Q: What does rev-vdW-DF2 on r²SCAN+rVV10 geometries give for the reaction Si-O + NH3 → Si-NH2 + H-O of one molecule with one Si-O bond in B- and P-doped silica glass with B:P:Si = 3:2:14 (simulated as Si28B6P4O75) (one site selected for low TS energy, d(Si–O) = 1.66 Å, ∠Si–O–P = 123°, attacked Si with 4 O neighbors, leaving O with 1 P and 1 Si) (remark: barely checked against measurements; the glass is a bond-switching model; other bonds change too; probably about 0.2 eV too low, to judge by coupled cluster on molecules)?
A: The activation barrier ΔE‡ referenced to the molecule's most stable precursor state at the bond is 0.95 eV.

Task: estimate the transition-state theory on r²SCAN+rVV10 result for the reaction B-C + H2 → B-H + H-C of one molecule with one B-C bond in amorphous SiBCN containing 8 atomic percent hydrogen (modeled as Si28B24N54C8H10) (at one 1.42 Å bond picked for a low product, with the attacked B bonded to 1 N and 1 C, and the leaving C to 1 B and 2 Si at angles of 117° and 125° to the bond) (remark: not checked against measurements; the glass is a bond-switching model; other bonds change too; the attacked bond doesn't fully break; no tunnelling or back reaction).
Answer: log₁₀ A (pre-exponential factor A in s⁻¹, with zero-point correction, 25 °C) 10.3, log₁₀ A (pre-exponential factor A in s⁻¹, with zero-point correction, 400 °C) 10.2 and log₁₀ A (pre-exponential factor A in s⁻¹, with zero-point correction, 900 °C) 10.1

Task: estimate the DFT (LDA) result for wurtzite Al0.75Sc0.25N co-doped with Mg (4.17% of cation sites) and Si (4.17% of cation sites) (stress-free, Al32Sc12Si2Mg2N48 SQS supercell, one configuration).
Answer: static dielectric constant perpendicular to c at fixed strain 9.48 and ε∥(0) for E ∥ c at fixed strain 12.79

Task: estimate the HSE06 on r²SCAN+rVV10 geometries result for anatase TiO2 with 1 Ce for Ti in 8 formula units (stress-free, space group Cmm2) (remark: not checked against measurements; functionals give different space groups).
Answer: calculated band gap 3.45 eV

Q: What does transition-state theory on HSE06-D3(BJ)//r²SCAN+rVV10 give for the reaction O-H* + Ru(EtCp)2 → O-Ru(EtCp)* + EtCpH (Ru(EtCp)2 = bis(ethylcyclopentadienyl)ruthenium) at a full inhibitor layer of (tert-butyl)(dimethylamino)dimethylsilane (bound by SiMe2(tBu)(NMe2) + H* → SiC6H15* + C2H7N; 0.7 per nm²) on methylated amorphous SiO2 with 2.8 × 10¹⁴ Si-CH3/cm² and 1.4 × 10¹⁴ OH/cm² (SiOCH model) (supercell area 1.45 nm², p_gas = 10 Pa) (remark: not checked against measurements; one patch of a glass that a learned potential made; the slab may have a lower form; with estimated vibrations)?
A: The common logarithm of the net per-site reaction rate in s⁻¹ at 150 °C, competition from other reactions ignored is -24.7, the common logarithm of the net per-site reaction rate in s⁻¹ at 250 °C, competition from other reactions ignored is -19.3 and the common logarithm of the net per-site reaction rate in s⁻¹ at 350 °C, competition from other reactions ignored is -16.1.

Q: What does scalar-relativistic LDA give for a neutral As atom interacting with a neutral La atom in vacuum (for the lowest-energy unrestricted determinant found) (remark: unlike r2SCAN's)?
A: The Nα − Nβ at R = 1.5 Å is 0.00.

Q: What does r²SCAN+rVV10 give for Al0.75Sc0.25N:Mg (rock salt, 6.25 cation% Mg, 2.08% of N sites vacant for charge compensation) (stress-free, Al33Sc12Mg3N47 SQS supercell, one configuration) (remark: not checked against measurements)?
A: The unit-cell edge length a is 4.192 Å.

Task: estimate the r²SCAN+rVV10 result for 1,2,4-triazole adsorbed on amorphous Al2O3 film surface with an areal OH density of 7.2/nm² (surface cell area 1.11 nm²) (remark: includes a surface proton's move; one patch of a glass that a learned potential made; the slab has a lower form).
Answer: μ_cell(after adsorption) − μ_cell(before adsorption), positive for the positive end outward 0.15 e Å, ΔE_ZPE of adsorption 0.07 eV and molar entropy of adsorption (harmonic) at 250 °C and 1 bar -185 J/(mol K)

Task: estimate the rev-vdW-DF2//r²SCAN+rVV10 result for MoO2Cl2 adsorbed on a full inhibitor layer of ethanol (bound by EtOH → C2H5O* + ½ H2; 5.7 per nm²) on bare Ru(0001) slab (surface cell area 1.57 nm²) (remark: not checked against measurements; the adsorbed precursor is ionized, so this holds only at about one per cell).
Answer: E_ads of the molecule (negative = bound) -0.64 eV

Task: estimate the scalar-relativistic MP2 result for a neutral V atom interacting with a neutral Ta atom in vacuum (lowest-energy electronic solution found, vs. two non-interacting atoms) (remark: not checked against measurements; lacks spin-orbit coupling, which matters here).
Answer: two-body interaction energy at 1.1 Å separation 65.74 eV

Q: What does r²SCAN on HSE06 geometries give for substitutional Pd in silicon-I (charge +1, spin 1/2, about C3v symmetry, nucleus: Si with 4 Si at 2.35 to 2.36 Å, 3.76 Å from the atom with the most spin, mean of 3 alike) (remark: the isotropic part lacks core polarization)?
A: The isotropic part of the ²⁹Si hyperfine tensor is -23.3 MHz and the anisotropic HF interaction constant b for ²⁹Si (defined by A∥ = a + 2b) is -4.44 MHz.

Q: What does HSE06 at r²SCAN's lattice give for interstitial P in zinc-blende GaP (F-43m) (charge +1, Cs symmetry, local vibrational mode: the 3rd highest of 6 found about its light atoms) (remark: further local modes may be missing)?
A: The harmonic vibrational frequency (64-site supercell, single k-point) is 438 cm⁻¹.

Q: What does DFT-HSE06 give for an As dangling bond (backed by one As, one Ga and one In) with added F near the interface of Al2O3 on As-terminated In0.5Ga0.5As(001) (0.9 Å deep in In0.5Ga0.5As, interface 1, top As-terminated In0.5Ga0.5As(001)/Al2O3 interface) (remark: one site in one model; the carrier is trapped on other atoms nearby; the site was built around H, so may be tight; a lower structure may be missing; the passivant doesn't stay bonded at the defect; the defect moves or rebonds away from this site; not checked against measurements)?
A: The binding energy of F relative to a free F atom (positive if bound), charge state 0 before and after binding is 4.82 eV and the binding energy relative to an isolated F atom (positive if bound) with the Fermi level at the valence band maximum of In0.5Ga0.5As is 4.96 eV.

Q: What does r²SCAN + harmonic transition-state theory give for diffusion of interstitial O in TiB2 (titanium diboride) (P6/mmm, No. 191) (fast-diffusion direction, parallel to the (001) plane) (remark: not checked against measurements; most of the impurity would be trapped at vacancies, so a measured diffusivity would be lower)?
A: The log10 of the diffusion coefficient in m²/s at 100 °C is -17.2, the log10 of the diffusion coefficient in m²/s at 400 °C is -12.5, the log10 of the diffusion coefficient in m²/s at 800 °C is -10.4, the activation energy for diffusion from the Arrhenius slope at 400 °C is 0.78 eV and the log10 of the diffusion pre-exponential factor D0 (m²/s) at 400 °C is -6.7.

Task: estimate the DFT-r2SCAN result for Mg on Hf's site in a stack of monoclinic HfO2(010) between TiN(001) electrodes (3.2 Å from the electrode's outer plane at interface 1, in the monoclinic HfO2, at a site bonded to 7 O, 9.4×10¹³ per cm²) (remark: one site in one model; only its sign was checked against measurements).
Answer: shift in electron barrier height (positive if the EWF increases) 0.39 eV

Task: estimate the ωB97M(2)//PBE0-D3(BJ) result for the gas-phase reaction ReO3Me → ReO2Me + O (remark: not checked against measurements; a ground state's spin is unsure).
Answer: bond-breaking enthalpy at 298 K 640.1 kJ/mol

Q: What does harmonic transition-state theory on rev-vdW-DF2 give for SiF3I* dissociation to SiF3* + I* on Ni-terminated δ-Ni2Si(100) (cell axes ordered b < a < c) (remark: this method missed its lab check on barriers; DFT didn't follow the whole path)?
A: The log10 kf(200 °C) in s⁻¹ is 9.1, the log10 kf(300 °C) in s⁻¹ is 9.7, the log10 kf(400 °C) in s⁻¹ is 10.0, the log10 of the reverse rate constant in s⁻¹ at 300 °C, per site at unit coverages is -3.6 and the log10 γ at 300 °C, γ = reaction probability per gas-surface collision is -0.4.

Q: What does ωB97M-V//ωB97X-D3(BJ) give for the addition RuO4(g) + H2(g) → RuH(O)3(OH)(g) (remark: not checked against measurements)?
A: The enthalpy of the singlet transition state relative to the separated reactants at 298 K is 243.2 kJ/mol.

Task: estimate the DFT (LDA) result for wurtzite GaN co-doped with Li (2.08% of cation sites) and Hf (4.17% of cation sites) (stress-free, Ga45Hf2LiN48 SQS supercell, one configuration) (remark: not checked against measurements).
Answer: static dielectric constant perpendicular to c at fixed strain 10.00 and ε∥(0) for E ∥ c at fixed strain 11.24

Q: What does DFT-r2SCAN give for an O atom (bonded to 2 Ga and 1 Zn; 3.77 Å from the defect) at an O vacancy holding one H (charge +1; as H on metal; the missing O was bonded to 2 In and 1 Zn; nearest metals In at 2.1 Å, Zn at 2.5 Å, In at 2.6 Å, Zn at 2.9 Å and Zn at 3.7 Å) in low-density a-InGaZnO4 model with ρ = 4.75 g·cm⁻³ (remark: such values missed their lab check; a learned potential made the glass)?
A: The NQCC C_Q for ¹⁷O is 4.55 MHz and the EFG tensor asymmetry is 0.75.

Q: What does r²SCAN+rVV10 give for regular Ga-O bond near the a-Al2O3/a-In3GaZn2O8 interface (0.4 Å into the amorphous Al2O3 from interface 1, total charge 0, reaction: Ga-O + NH3 → Ga-NH2 + H-O) (remark: one path at one site in one model; a doubtful saddle; no saddle lies above both ends; not checked against measurements)?
A: The activation energy of the forward reaction is 1.48 eV.

Task: estimate the ωB97M-V/SMD//B3LYP-D4 with no outer waters result for the reaction of [Co(H2O)6]³⁺ with C6H4N3⁻ in water to give [Co(C6H4N3)(H2O)5]²⁺ and H2O (ligand, in any protonation state: benzotriazole) (remark: this method missed its lab check; the method's mean absolute error on like measurements is 8.1 log units; a ligand is largely a radical, so the oxidation state is only formal).
Answer: log K for binding at 25 °C 25.0 and standard reaction Gibbs energy at 25 °C -142.7 kJ/mol

Task: estimate the ωB97X-D3(BJ) result for gaseous Ge(CH2Ph)Cl3⁺ (doublet, cation of: (benzyl)trichlorogermane).
Answer: widest angle at germanium between two Ge–Cl bonds 112 degrees

Task: estimate the DFT-PBEsol result for the ledge along [1-10] on the (110)-oriented surface of Mo (molybdenum) (Im-3m, No. 229) (unreconstructed, monatomic height) (remark: the same calculation in r2SCAN+rVV10 missed its lab check).
Answer: step energy anisotropy β(this step)/β(step ∥ [1-11]) 1.10 and step formation energy β per unit length extrapolated to infinite terrace width from 4.7–14.1 Å wide terraces 187.2 meV/Å

Q: What does PBEsol + defect scattering theory give for Ga substituting for Co in CoSi2 (cobalt disilicide) (Fm-3m, No. 225) (remark: not checked against measurements)?
A: The specific residual resistivity (dilute limit) is 3.77 μΩ cm per at.%.

Q: What does HSE06 on r²SCAN geometries give for a Ga atom (neighbours O at 1.80, 1.81 and 1.87 Å; H at 1.65 Å; nearest metal Zn at 2.64 Å; 1.65 Å from the defect) at an O vacancy holding one H (charge +1; as H on metal; the missing O was bonded to 2 Ga and 2 Zn; nearest metals Ga at 1.9 Å, Zn at 2.1 Å, Zn at 2.5 Å, Ga at 3.0 Å and Zn at 3.1 Å) in a-InGaZnO (In:Ga:Zn = 1:3:6) (remark: such values missed their lab check; a learned potential made the glass)?
A: The ⁷¹Ga C_Q is 16.2 MHz and the EFG tensor asymmetry is 0.44.

Task: estimate the B2GP-PLYP-D3(BJ)//ωB97X-D3(BJ) result for the gas-phase dissociative ionization e⁻ + CrO → Cr⁺ + O + 2 e⁻ (remark: not checked against measurements; spin-contaminated).
Answer: thermochemical threshold Eth(0 K) 10.72 eV

Q: What does PBEsol (partly with r²SCAN force constants) + T-matrix and Boltzmann transport give for Ba substituting for C in beta-silicon carbide (charge state +4, free-carrier scattering neglected, defect concentration 1 × 10²⁰ cm⁻³) (remark: the same calculation in r2SCAN missed its lab check on dopants that give free carriers; the defect's scattering is probably a little low; from a small supercell, whose images affect the defect strongly)?
A: The mean phonon-defect scattering rate at 2 THz (force-constant perturbation only) is 0.62 ns⁻¹, the mean phonon-defect scattering rate at 3 THz (force-constant perturbation only) is 5.5 ns⁻¹, the mean phonon-defect scattering rate at 4 THz (force-constant perturbation only) is 190 ns⁻¹, the mean phonon-defect scattering rate at 6 THz (force-constant perturbation only) is 69 ns⁻¹, the mean phonon-defect scattering rate at 8 THz (force-constant perturbation only) is 190 ns⁻¹ and the mean phonon-defect scattering rate at 12 THz (force-constant perturbation only) is 200 ns⁻¹.

Q: What does r²SCAN on r²SCAN+rVV10 geometries give for one N2 molecule in Si36O75H6 model of amorphous SiO2 with a 1:6 OH-to-Si ratio (at the minimum-energy site of one simulation cell, centre 3.17 Å from the closest atom of the guest-free glass, closest contact N···O = 3.05 Å) (remark: not checked against measurements; the glass is a bond-switching model)?
A: The insertion energy (from the gas phase, negative when bound) is -0.09 eV.

Q: What does DLPNO-CCSD(T)/CBS//B3LYP-D4 plus ωB97M-V/SMD solvation with no outer waters give for the aqueous equilibrium [SnF2(H2O)] + F⁻ ⇌ [SnF3]⁻ + H2O (remark: the same calculation in ωB97M-V/SMD missed its lab check; the method's mean absolute error on like measurements is 9.5 log units)?
A: The log K for binding at 25 °C is 17.8.

Q: What does r²SCAN+rVV10 give for a free-standing (101) film of 6 cation layers cut from rutile (P42/mnm) SnO2 (with 1 × (O replaced by NH) on each face per 27 Å² cell) (remark: the same calculation in HSE06 missed its lab check; sensitive to the arrangement of H; the k-mesh can miss a band edge)?
A: The IP (bulk VBM, average of both sides) is 6.80 eV.

Q: What does r²SCAN with spin–orbit coupling + Boltzmann transport with a constant relaxation time give for La2TeI2 (R-3m) (r2SCAN structure) (remark: the same calculation in r2SCAN missed its lab check on Hall coefficients for a constant mean free path; without dispersion, so weakly bound layers or chains may lie too far apart; the mean Hall coefficient's sign depends on the scattering that is assumed; so anisotropic that a polycrystal's value can lie far from the mean; numerically unsure, as it hardly conducts in one direction)?
A: The ordinary Hall effect (OHE) coefficient in a weak a-axis magnetic field at 295 K (negative for electrons) is 7.20 ×10⁻¹⁰ m³/C, the ordinary Hall coefficient R0 in the low-field limit (T = 295 K, H ∥ c, negative for electrons) is -1.06 ×10⁻¹⁰ m³/C and the low-field ordinary Hall constant at 295 K, averaged over field directions (positive if hole-like) is 4.45 ×10⁻¹⁰ m³/C.